Computed values

[MS-PBEl] tetragonal CdGa2Nb in P4/mmm, no. 123: formation enthalpy = -0.10 eV per atom
[PET-OMAD-S+D3(BJ) (machine-learned potential)] monoclinic CaCdH6Ru in Cm, no. 8: formation enthalpy = -0.39 eV per atom
[MACE-MPA-0 (machine-learned potential)] triclinic AlAu2InPd8 in P-1, no. 2: formation enthalpy = -0.37 eV per atom
[r2SCAN] trigonal CsF6KSe in P312, no. 149: formation enthalpy = -2.35 eV per atom
[WC] tetragonal BaSr4Te5 in I4/mmm, no. 139 (remark: doubtful: it includes the strain energy of another functional's geometry): formation enthalpy = -1.76 eV per atom
[PET-OMat-S (machine-learned potential)] hexagonal CoRhTa in P63/mmc, no. 194: formation enthalpy = -0.39 eV per atom
[r2SCAN] orthorhombic CaGe3Mg in Pmn21, no. 31: formation enthalpy = -0.24 eV per atom
[MS-B86bl] rhombohedral CCu3 in R-3c, no. 167: formation enthalpy = 0.67 eV per atom
[r2SCAN] tetragonal AlAs5In4 in I-4, no. 82: formation enthalpy = -0.44 eV per atom
[r2SCAN] MgCdZn3Te5 in Imm2: formation enthalpy = -0.65 eV per atom
[HSE06] orthorhombic Ru3V in Pmm2, no. 25 (remark: doubtful: it includes the strain energy of another functional's geometry): formation enthalpy = -0.12 eV per atom
[r2SCAN] orthorhombic Cr3CuIr2Zr6 in Cmmm, no. 65: formation enthalpy = -0.28 eV per atom
[PET-OMAD-S (machine-learned potential)] orthorhombic AuGeSr2 in Amm2, no. 38: formation enthalpy = -0.63 eV per atom
[SevenNet-0 (machine-learned potential)] tetragonal Al2CuMo5 in P-4m2, no. 115: formation enthalpy = -0.12 eV per atom
[MACE-MPA-0 (machine-learned potential)] hexagonal BaGaNi in P63/mmc, no. 194: formation enthalpy = -0.24 eV per atom
[HSE06] monoclinic Au2BaSe2SnTe2 in C2, no. 5: formation enthalpy = -0.73 eV per atom